Computed values

ZrVCu intermetallic [Amm2, no. 38] by r²SCAN => DOS(E<sub>F</sub>) 0.93 per eV per atom
rubidium tungsten bromide (RbWBr<sub>6</sub>) [C2/c, no. 15] by r²SCAN+U+rVV10 => width of the fully spin-polarized energy window below the VBM 0.44 eV, absolute difference between majority- and minority-spin CBM energies 0.78 eV
SrMg<sub>2</sub>Cu<sub>2</sub> intermetallic [I4/mmm, no. 139] by r²SCAN => worst-axis resistivity scaling figure of merit ρ<sub>0</sub> × λ 12.3 ×10⁻¹⁶ Ω m²
VNiRh<sub>2</sub> intermetallic [R-3m, no. 166] by r²SCAN (remark: metallic, and in good metals electrons carry most of the heat) => Pugh ratio (K/G) 1.90, longitudinal sound velocity v<sub>L</sub> 6.24 km s⁻¹, transverse wave speed c<sub>T</sub> 3.47 km s⁻¹, average elastic wave velocity v<sub>m</sub> 3.87 km s⁻¹, θ<sub>Debye</sub> 493 K, minimum phonon thermal conductivity 1.3 W/mK
NbMoPd4 [Pmmm] by r²SCAN => elastic shear modulus 93.4 GPa, elastic modulus (E) 246 GPa, transverse contraction ratio 0.32, crystal density 11.2 g/cc, incompressibility K 226 GPa, A^U 0.88
C<sub>14</sub>H<sub>9</sub>Cl<sub>3</sub>N<sub>2</sub> [P-1, no. 2] by r²SCAN+rVV10 => average volume per atom 11 Å³ per atom
magnesium platinum zinc silicide (Mg<sub>2</sub>Pt<sub>5</sub>ZnSi<sub>2</sub>) [P4/mbm, no. 127] by r²SCAN => ΔH<sub>f</sub> -0.7 eV per atom
Rh<sub>3</sub>In<sub>3</sub>Sn intermetallic [R-3m, no. 166] by r²SCAN => average atomic basin volume of rhodium from Bader analysis 19.1 Å^3, average atomic basin volume of indium from Bader analysis 17.6 Å^3, average atomic basin volume of tin from Bader analysis 19.4 Å^3
Hf<sub>2</sub>NiZn<sub>3</sub> intermetallic [Pmm2, no. 25] by r²SCAN => N_5d(E<sub>F</sub>) of Hf in states/(eV·Hf atom) 1.32, N_3d(E<sub>F</sub>) of Ni in states/(eV·Ni atom) 0.73, N_3d(E<sub>F</sub>) of Zn in states/(eV·Zn atom) 0.024
Cs4TlI5 [I4] by r²SCAN+rVV10 => energy above the convex hull 49 meV per atom, crystal binding energy relative to isolated atoms 2.81 eV per atom, crystal density 4.26 g/cc, formation energy with SOC -1.510 eV per atom
LaIn8 [I4/mmm] by r²SCAN (remark: elastically unstable) => single-crystal elastic constant C11 70.0 GPa, single-crystal elastic constant C12 30.4 GPa, single-crystal elastic constant C13 44.1 GPa, single-crystal elastic constant C33 51.5 GPa, single-crystal elastic constant C44 9.9 GPa, single-crystal elastic constant C66 -5.2 GPa
C<sub>16</sub>H<sub>13</sub>NO<sub>4</sub>S [P-1, no. 2] by r²SCAN+rVV10 => energy spacing of the two uppermost valence bands 0.08 eV
lanthanum bismuth telluride (La<sub>3</sub>BiTe<sub>3</sub>) [R-3, no. 148] by r²SCAN+rVV10 => ΔH<sub>f</sub> -1.6 eV per atom
niobium vanadium sulfide (NbVS<sub>2</sub>) [Pnma, no. 62] by r²SCAN => n(Nb 4d) per atom summed over filled states 4.3, mean energy of the filled niobium 4d states measured from the Fermi level -3.39 eV, n(V 3d) per atom summed over filled states 4.0, mean energy of the filled vanadium 3d states measured from the Fermi level -2.11 eV, n(S 3p) per atom summed over filled states 4.5, mean energy of the filled sulfur 3p states measured from the Fermi level -5.52 eV
Ti4IrGa [C2/m] by r²SCAN => average interband ε₂ between 800 and 2500 nm 38
SnSbSe [R-3m, no. 166] by r²SCAN+rVV10 shifted to the HSE06 gap => theoretical E<sub>onset</sub> − E<sub>g</sub> 0.20 eV, E<sub>onset</sub> (direct absorption, α = 10/μm) 0.90 eV, α<sub>direct</sub> at λ = 589 nm 62 per μm, ideal solar cell efficiency η (thickness L = 0.5 μm, direct absorption) 2.0 %